* Al2 Pd1 Pt3 Y2 (space group P3m1, no. 156), uniaxially strained by -1% along [0001]: PBEsol DOS near E_F (about ±0.2 eV) 0.527 states/eV per atom, energy difference ΔE with respect to the unstrained lattice 0.760 meV/atom, uniaxial stress (+ tensile, − compressive) -1.396 GPa
* C1 Fe7 In1 N1 (space group P42/mmc, no. 131): PBEsol magnetic moment per atom 1.04 μB per atom
* InGaS3 (space group Cmc21), +1% uniaxial strain along [001], other dimensions held: r2SCAN+D3(BJ) hole eff. mass (directional harmonic avg.) 0.814 mₑ, energy difference ΔE with respect to the unstrained lattice 0.830 meV/atom, uniaxial stress (+ tensile, − compressive) 1.297 GPa
* Al1 As1 B1 N1 (space group P3m1, no. 156), constrained to the AlBNP lattice: rVV10 computed E_g 0.00 eV
* Ca2ZrO4 (space group I4/mmm): DSH computed direct band gap 6.321 eV
* Ga6 Ir1 Se1 Te1 (space group P-62c, no. 190): r2SCAN (remark: doubtful) DOS near E_F (about ±0.4 eV) 0.290 states/eV per atom
* Al1 Ca2 O6 Ta1 (space group Fm-3m, no. 225), constrained to the Sr2AlTaO6 lattice: mBJ (remark: doubtful) hole eff. mass (directional harmonic avg.) 1.341 mₑ
* Cd3 Ge1 Te4 (space group Pm-3m, no. 221): HSE06 computed E_g 0.00 eV